{"formula": "sphalerite-type CdTe", "case": "under uniaxial strain of +1.5% in the [001] direction", "lab value": "unstrained CdTe (F-43m): hole mass = 0.63 m_e", "xc": "PBEsol+D3(BJ)", "directionally averaged hole effective mass (harmonic mean) [m_0]": 0.137}
{"formula": "zinc blende ZnS", "case": "under uniaxial strain of +1% in the [110] direction", "lab value": "unstrained ZnS (zincblende, F-43m): hole mass = 0.59 m_e (300 K)", "xc": "PBE+D3", "directionally averaged hole effective mass (harmonic mean) [m_0]": 0.381, "strain energy [meV/atom]": 0.426, "uniaxial normal stress (compression negative) [GPa]": 0.780}
{"formula": "Al2GaN3", "sg": "I4/mmm", "case": "-1.5% (100) biaxial strain", "xc": "DFT-r2SCAN", "remark": "doubtful", "directionally averaged hole effective mass (harmonic mean) [m_0]": 0.718}
{"formula": "zinc blende AlAs", "case": "-3% strain along [111], no Poisson relaxation", "xc": "DFT-PBEsol", "directionally averaged hole effective mass (harmonic mean) [m_0]": 0.244, "strain energy [meV/atom]": 9.452, "uniaxial normal stress (compression negative) [GPa]": -4.396}
{"formula": "ceria (CeO2)", "sg": "Fm-3m", "xc": "WC+SOC", "directionally averaged hole effective mass (harmonic mean) [m_0]": 1.401}
{"formula": "Al2GaSb2As", "sg": "I-4m2", "xc": "DFT-PBE", "directionally averaged hole effective mass (harmonic mean) [m_0]": 0.098, "G_Hill [GPa]": 32.09, "Young's modulus (Voigt–Reuss–Hill average) [GPa]": 80.24, "elastic tensor component C11 [GPa]": 102.8, "elastic tensor component C12 [GPa]": 20.40}
{"formula": "RhNaRb2F6", "sg": "Fm-3m", "case": "in the unit cell of K2NaRhF6", "xc": "vdW-DF-cx", "remark": "doubtful", "directionally averaged hole effective mass (harmonic mean) [m_0]": 6.329}
{"formula": "zinc blende AlP", "sg": "F-43m", "case": "(001) in-plane biaxial strain of +3%, no out-of-plane cell relaxation", "xc": "TPSS", "directionally averaged hole effective mass (harmonic mean) [m_0]": 0.344, "strain energy [meV/atom]": 20.86, "average in-plane stress (σxx + σyy)/2 (tensile > 0) [GPa]": 5.132}
{"formula": "CdTl2Cl4", "sg": "I4/mmm", "case": "in the unit cell of Cs2CdCl4", "xc": "WC", "remark": "doubtful", "directionally averaged hole effective mass (harmonic mean) [m_0]": 1.447}
{"formula": "InGa2AlAs4", "sg": "P-4m2", "xc": "DFT-PBEsol", "directionally averaged hole effective mass (harmonic mean) [m_0]": 0.074, "G_Hill [GPa]": 36.93, "Young's modulus (Voigt–Reuss–Hill average) [GPa]": 93.45, "elastic tensor component C11 [GPa]": 122.8, "elastic tensor component C12 [GPa]": 26.36}
{"formula": "AlGaP2", "sg": "P-4m2", "case": "-2% (001) biaxial strain", "xc": "DFT-PBEsol", "directionally averaged hole effective mass (harmonic mean) [m_0]": 0.272, "G_Hill [GPa]": 49.09, "Young's modulus (Voigt–Reuss–Hill average) [GPa]": 125.5, "elastic tensor component C11 [GPa]": 173.6, "elastic tensor component C12 [GPa]": 38.88}
{"formula": "anatase TiO2", "sg": "I41/amd", "lab value": "hole mass = 0.8 m_e (anatase); TiO2 (rutile, P42/mnm): shear modulus = 112.4 GPa (ultrasonic); TiO2 (tetragonal): Young's modulus = 280 GPa", "xc": "DFT-PBEsol", "directionally averaged hole effective mass (harmonic mean) [m_0]": 1.401, "G_Hill [GPa]": 57.14, "Young's modulus (Voigt–Reuss–Hill average) [GPa]": 155.8, "elastic tensor component C11 [GPa]": 357.9, "elastic tensor component C12 [GPa]": 153.7}
{"formula": "ZnSiN2", "sg": "P3m1", "xc": "GLLB-SC", "directionally averaged hole effective mass (harmonic mean) [m_0]": 0.730}
{"formula": "cubic antiperovskite AuK3O", "case": "-1.5% (001) biaxial strain", "xc": "DFT-r2SCAN", "remark": "doubtful", "directionally averaged hole effective mass (harmonic mean) [m_0]": 1.943}
{"formula": "ZnTe", "sg": "F-43m", "case": "at 1 GPa", "lab value": "ZnTe (F-43m) at ambient pressure: shear modulus = 23 GPa (polycrystal, 298 K), Young's modulus = 61.1 GPa, C11 = 71.3 GPa (300 K); ZnTe (cubic, F-43m) at ambient pressure: C12 = 40.7 GPa; ZnTe (zincblende, F-43m) at ambient pressure: hole mass = 0.65 m_e (300 K)", "xc": "DFT-PBEsol", "directionally averaged hole effective mass (harmonic mean) [m_0]": 0.187, "G_Hill [GPa]": 24.54, "Young's modulus (Voigt–Reuss–Hill average) [GPa]": 64.16, "elastic tensor component C11 [GPa]": 76.37, "elastic tensor component C12 [GPa]": 45.00}
{"formula": "Sc2AlN3", "sg": "I4/mmm", "case": "+4.5% uniaxial strain along [001]", "xc": "revPBE", "directionally averaged hole effective mass (harmonic mean) [m_0]": 0.334, "strain energy [meV/atom]": 15.60, "uniaxial normal stress (compression negative) [GPa]": 9.579}
{"formula": "ScLiS2", "sg": "R-3m", "case": "external pressure of 8 GPa", "xc": "optB88-vdW", "directionally averaged hole effective mass (harmonic mean) [m_0]": 0.750}
{"formula": "Al2AsP", "sg": "P-4m2", "xc": "DFT-r2SCAN", "directionally averaged hole effective mass (harmonic mean) [m_0]": 0.309, "energy relative to the composition-weighted average of AlAs and AlP in their F-43m forms [meV/atom]": 6.896}
{"formula": "ZrHfO4", "sg": "I41/a", "xc": "SCAN", "remark": "doubtful", "directionally averaged hole effective mass (harmonic mean) [m_0]": 1.605}
{"formula": "InScN2", "sg": "P-4m2", "xc": "mBJ", "directionally averaged hole effective mass (harmonic mean) [m_0]": 1.181}
{"formula": "ZnMg3O4", "sg": "Pm-3m", "case": "-2% (001) biaxial strain", "xc": "DFT-PBE", "remark": "doubtful", "directionally averaged hole effective mass (harmonic mean) [m_0]": 0.896}
{"formula": "PdK2Br4", "sg": "P4/mmm", "case": "under uniaxial strain of +2% in the [001] direction", "xc": "DFT-r2SCAN", "remark": "doubtful", "directionally averaged hole effective mass (harmonic mean) [m_0]": 3.700}
{"formula": "Si2As2O", "sg": "Cmc21", "xc": "DFT-PBEsol", "directionally averaged hole effective mass (harmonic mean) [m_0]": 0.601, "G_Hill [GPa]": 29.86, "Young's modulus (Voigt–Reuss–Hill average) [GPa]": 68.32, "Voigt-Reuss-Hill Poisson ratio ν_VRH": 0.144, "vL (polycrystal) [km/s]": 4.385}
{"formula": "hexagonal CdSe", "case": "(0001) in-plane biaxial strain of -3%, no out-of-plane cell relaxation", "lab value": "unstrained CdSe (P63mc): hole mass = 0.6 m_e", "xc": "DFT-PBEsol", "directionally averaged hole effective mass (harmonic mean) [m_0]": 0.162, "strain energy [meV/atom]": 20.37, "average in-plane stress (σxx + σyy)/2 (tensile > 0) [GPa]": -3.984}